First-principles data

| formula | space group | case | method | remark | excess energy of the relaxed damaged cell over the undamaged cell [eV] |
|---|---|---|---|---|---|
| GaN | P63mc | N recoil, wurtzite, coordinated by 4 Ga, 192-atom supercell at 0 K, recoil direction about 3° from [000-1] and 3° from the direction to a bonded neighbor, impact parameter 0.1 Å with the Ga atom 1.9 Å ahead, single trajectory at a recoil energy of 74 eV | r2SCAN meta-GGA | not checked against measurements | 8.16 |
| S2W | - | W recoil, 2H polytype, 6-fold S-coordinated, 150-atom supercell at 0 K, r2SCAN+rVV10 lattice constants, recoil ~3° off a bond axis, pointing towards that neighbour, 3° from the nearest bond direction, 130° from the c axis, impact parameter 0.1 Å to the S atom 2.4 Å ahead, single trajectory at a 27.1 eV recoil | PBEsol on r²SCAN geometries | not checked against measurements | 14.09 |